Calculated properties

CaO2 (Cmcm); DFT-PBEsol; ΔE relative to Immm 43.30 meV/atom